orthorhombic ordered Hg0.6Zn0.4Te [Imm2], (010) surface, 11.2 Å thick layer
functional: GW (G0W0@r2SCAN)
calculated smallest direct gap: 1.917 eV

CsKTaBr4I2 [I-4m2]
functional: DFT (PBEsol)
atomic volume: 35 Å^3/atom

hexagonal Ca6Cu6AsP3Sb2 [P-6]
functional: PET-OMAD-S (machine-learned potential)
atomic volume: 18 Å^3/atom

rhombohedral sodium silver chloride Na4AgCl5 [R-3m], (11-20) surface, 7.9 Å thick layer
functional: HSE06 hybrid DFT
EA: 2.1 eV

tetragonal scandium hafnium titanium antimonide ScHfTi2Sb2 [I4mm]
functional: DFT (PBEsol)
calculated energy band gap: 0.0 eV

HfTa3V4C8 [Pm], W substituting for V (site 2 of 4), 1 in 8
functional: r2SCAN meta-GGA
DOS within ~0.4 eV of E_F: 0.401 states/eV per atom

monoclinic CsH6AsC2Se2 [C2/c], neutral Cs vacancy (VCs), supercell size: 48 atoms
functional: r2SCAN meta-GGA
net spin magnetization integrated over the cell: 1 μ_B
highest spin magnetic moment among all atomic sites: 0.104 μ_B

tetragonal lanthanum cobalt arsenide LaCoAs2 [P4/nmm], neutral Co vacancy (VCo), vs. pure elements, 32 atoms/cell
functional: MACE-MPA-0 (machine-learned potential)
E_f: 0.6 eV

trigonal CdZn5SeTe5 [P3m1]
functional: SG4
calculated max. energy gap near E_F: 0.909 eV
calculated highest occupied to lowest unoccupied eigenvalue gap: 0.909 eV

monoclinic Y-Pd-Ni compound Y4PdNi [C2/c], (001) surface, 7.7 Å thick layer
functional: AM05
calculated energy band gap: 0.0 eV

monoclinic CuInSeS [Cc]
functional: r2SCAN meta-GGA
ΔE_f: -0.6 eV atom⁻¹

rhombohedral scandium indium oxide ScInO [R-3m], (10-11) surface, 5.9 Å thick layer
functional: DFT (PBEsol)
work function φ: 3.6 eV